Q: What does r²SCAN give for an O₂ molecule at an interstitial site in amorphous InGaZnO with an In:Ga:Zn ratio of 3:1:2 (charge -2, as a peroxide ion, with O bonded to Zn at 1.91 Å, and O bonded to Zn at 1.93 Å, Zn at 1.97 Å) (remark: a learned potential made the glass; in a larger cell the conduction band may take its electrons)?
A: The O–O bond length is 1.485 Å, the largest harmonic vibrational wavenumber with only the defect atoms free to move is 870 1/cm and the average net Bader charge on that O is -0.71 e.

Q: What does r2SCAN+rVV10 give for one Ne atom in glassy SiO₂ (remark: a learned potential made the glass)?
A: The activation energy for permeation, from the gas phase to the top of the easiest path through the glass (median of 5 cells) is 0.24 eV, the ZPE-corrected permeation barrier (highest point on the lowest-barrier path through the glass, relative to the free gas, median of 5 cells) is 0.27 eV, the migration barrier from the lowest-energy site to the highest saddle point on the most favorable path through the glass, median across 5 simulation cells is 0.40 eV and the median ZPE-corrected diffusion barrier over 5 cells, from the most stable site to the highest point of the easiest path through the amorphous network is 0.42 eV.

Q: What does r2SCAN+rVV10 give for anatase TiO2 with 2 Al for Ti and 1 O vacancy in 8 formula units (lowest arrangement found, (001) film at 0% biaxial strain, space group P-1) (remark: not checked against measurements; the anatase cell is partly reconstructed)?
A: The effective coordination number (ECN) of titanium is 5.4, the Δr_max(Ti) from the ideal site is 0.50 Å and the Δr_max(O) from the ideal site is 1.28 Å.

Task: estimate the scalar-relativistic r2SCAN result for an isolated neutral Se–Zr atom pair (energetically most favorable electronic state identified).
Answer: highest occupied orbital eigenvalue ε_H at 1.3 Å -3.42 eV, highest occupied orbital eigenvalue ε_H at 1.4 Å -3.43 eV, highest occupied orbital eigenvalue ε_H at 1.5 Å -3.86 eV, highest occupied orbital eigenvalue ε_H at 1.6 Å -3.67 eV, highest occupied orbital eigenvalue ε_H at 1.8 Å -3.66 eV and highest occupied orbital eigenvalue ε_H at 2 Å -3.92 eV